First-principles data

Formula, Symmetry, Theory, Bulk modulus [GPa]
TiPdZnAl, F4̄3m, GGA-PBEsol, 146
CrIr₂, P6̄2m, PET-OMat-S (machine-learned potential), 321
Mg₃CdZnS₃Se₂, Cm, PET-OMAD-S (machine-learned potential), 56
Y₄PoTe₃, Pm3̄m, PET-MAD-S 1.6 (machine-learned potential), 59
Sc6ZnAl5, Cmmm, GGA-PBEsol, 82
AgSbO2, P21/m, SevenNet-l3i5 (machine-learned potential), 25
Pt₂GeBi, Pbcm, GGA-PBEsol, 131
CsKLaBiSe₄, P2/m, SevenNet-0 (machine-learned potential), 28
Zr₂Ti₂CrN₅, I4/mmm, MACE-MPA-0 (machine-learned potential), 251
HfNbInC, P3̄m1, SevenNet-0 (machine-learned potential), 134
Pt₄Ag, I4/m, EAM (force field), 267
Nb₂WMo₈, C2/m, GGA-PBEsol, 265
TaW₃Mo₄, P2/m, PET-OMat-S (machine-learned potential), 261
MgCu4Bi, F-43m, BEEF-vdW, 80
Cs₂InBr₅, I4mm, r²SCAN, 10
Fe6Co5Ni, P-3m1, GGA-PBEsol, 213